Compound  Space group  System  Theory  Tr(κ_L)/3 at 300 K (BTE, ML interatomic potential) [W m-1 K-1]  Lattice thermal conductivity (LTC) along the highest-LTC direction, MLFF-based BTE, 300 K [W m-1 K-1]  LTC in the most thermally resistive direction at 300 K from the phonon Boltzmann equation with MLIP force constants [W m-1 K-1]  max-to-min anisotropy ratio of the phonon thermal conductivity at 300 K from BTE calculations with a machine-learned force field  MLIP-BTE average κ_lat at 300 K with no isotope scattering [W m-1 K-1]  avg. phonon linewidth/frequency (300 K, BTE, ML potential) [%]
YScTe2Se2  P-1  temperature: 300  Boltzmann equation in PET-MAD, on a structure that the potential relaxed and DFT didn't  1.30  1.57  0.89  1.77  1.31  3.08